Simulation summary

compound	method	first-electron thermal trap depth below the CBM [eV]	vertical excitation energy of the first trapped electron to the conduction band edge [eV]	effective correlation energy U [eV]
vacancy on a fourfold site with Sn and Sc neighbors in polar-phase HfO2 for Δμ(O) = −3 eV	VASP (HSE06 single points, Freysoldt)	2.74	4.31	-0.381